Crystal & Symmetry & Functional & Result \\
\hline
C₂₉H₃₃BNO₂P & P1, No. 1 & r²SCAN+rVV10 & shortest P–N distance 1.66 Å \\
Sr₃Fe₂N₄ & Pnna, No. 52 & r²SCAN & formation enthalpy -0.70 eV atom⁻¹ \\